Computed values

Formula, Symmetry, Method, Density ρ [g/cc], ⟨d_NN⟩ [Å], Unit-cell edge length a [Å], Unit-cell edge length b [Å], Unit cell dimension c [Å], Lattice parameter β (conventional cell) [°]
Rb2Ag2ThS4, C2/m, r²SCAN, 5.181, 2.783, 15.24, 4.209, 7.938, 110.0